formula, system, theory, remark, result
gas-phase ligand exchange TiH(CH3)Cp2 + SiH4 → TiH2Cp2 + SiH3CH3, -, PBE0-D3(BJ)//ωB97X-D3(BJ), not checked against measurements, enthalpy of reaction at 298 K -29.5 kJ/mol
metathesis reaction SiF4 + SiH2Cl2 → SiHF3 + SiHCl2F in the gas phase, -, r²SCAN-D4//ωB97X-D3(BJ), not checked against measurements, enthalpy of reaction at 298 K 0.4 kJ/mol
metathesis reaction Ti(CH3)Cl3 + SiH2Cl2 → TiHCl3 + SiHCl2CH3 in the gas phase, -, PW6B95-D3(BJ)//ωB97X-D3(BJ), not checked against measurements, enthalpy of reaction at 298 K 3.6 kJ/mol
gas-phase oxidative addition of CH3CH2I to CoCl2 to form Co(C2H5)Cl2I, -, r²SCAN-D4//ωB97X-D3(BJ), the same calculation in ωB97M-V missed its lab check on transition metals' reaction enthalpies; spin-contaminated; a ground state's spin is unsure, enthalpy of reaction at 298 K 20.7 kJ/mol
metathesis reaction WHBr4 + SiH4 → WH2Br3 + SiH3Br in the gas phase, -, CCSD(T)//ωB97X-D3(BJ), not checked against measurements; strong spin-orbit coupling is left out, enthalpy of reaction at 298 K -2.7 kJ/mol
gas-phase conversion of Al(CH3O)(CH3)2 to Al(CH3O)2(CH3) via protonolysis by CH3OH with release of CH4, -, ωB97M-V//ωB97X-D3(BJ), -, enthalpy of reaction at 298 K -137.3 kJ/mol; reaction Gibbs energy Δ_rG at 100 °C and 1 bar -126.8 kJ/mol; reaction Gibbs energy Δ_rG at 200 °C and 1 bar -123.5 kJ/mol; reaction Gibbs energy Δ_rG at 300 °C and 1 bar -120.0 kJ/mol; reaction Gibbs energy Δ_rG at 400 °C and 1 bar -116.3 kJ/mol
gas-phase addition WO2Cl2 + SiH3N(CH3)2 → WO(N(CH3)2)(SiH3O)Cl2, -, CCSD(T)//ωB97X-D3(BJ), not checked against measurements, enthalpy of reaction at 298 K -110.6 kJ/mol
gas-phase protolysis Rh(hfac)(CO)2 + (CH3)3CNH2 → Rh((CH3)3CNH)(CO)2 + Hhfac, "Hhfac: hexafluoroacetylacetone (enol), hfac: hexafluoroacetylacetonate", PW6B95-D3(BJ)//ωB97X-D3(BJ), the same calculation in ωB97M-V missed its lab check on transition metals' reaction enthalpies, enthalpy of reaction at 298 K 151.7 kJ/mol